[PET-OMat-S (machine-learned potential)] La2FeO4 (I4/mmm, no. 139): lowest zone-centre optic mode frequency (negative when imaginary) = 29.45 cm-1
[DFT-PBEsol] InGaAl2Sb4 (Amm2, no. 38): V/N = 30.4 Å³/atom